{"formula": "Ta₅NbC₃Se₆", "sg": "Cm, #8", "xc": "PET-OMat-S (machine-learned potential)", "remark": "doubtful: it includes the strain energy of another functional's geometry", "energy of mixing from Nb2CSe2 and Ta2CSe2 in the R-3m structure [meV/atom]": -3.440}